First-principles data

OFR2 run on monoclinic BiAs3Se6 (P21/m), point defect Sb_Se (site 2 of 6), sublattice concentration 1/24 (remark: doubtful: it includes the strain energy of another functional's geometry) finished: substitution energy E_sub = 1.2 eV
r²SCAN run on monoclinic Pd2NiTe4 (C2/m), point defect Fe_Pd, sublattice concentration 1/8 finished: substitution energy E_sub = 1.3 eV
HSE run on orthorhombic Ti3SiC (Cmcm), point defect Mo_Ti (14-fold site), sublattice concentration 1/18 finished: substitution energy E_sub = 0.6 eV
BEEF-vdW run on cubic ScZrRuCo (F-43m), point defect Ni_Co, sublattice concentration 1/8 (remark: doubtful: it includes the strain energy of another functional's geometry) finished: substitution energy E_sub = -0.4 eV
vdW-DF3-opt1 run on Cd5HgO6 (C2/m), Au substituting for Cd (site 2 of 3), 1 in 15 (remark: doubtful: it includes the strain energy of another functional's geometry) finished: substitution energy E_sub = 2.8 eV
GGA-PBEsol run on trigonal In5GaAsSb5 (P3m1), point defect Te_As, sublattice concentration 1/4 (remark: doubtful) finished: substitution energy E_sub = 0.0 eV
DFT-LDA run on cubic MgO (magnesium oxide) (Fm-3m), point defect Rh_Mg, sublattice concentration 1/27 (remark: doubtful: it includes the strain energy of another functional's geometry) finished: substitution energy E_sub = 6.3 eV
r²SCAN run on hexagonal Ag2PdSn (P-6m2), point defect Cd_Pd, sublattice concentration 1/9 finished: substitution energy E_sub = -0.8 eV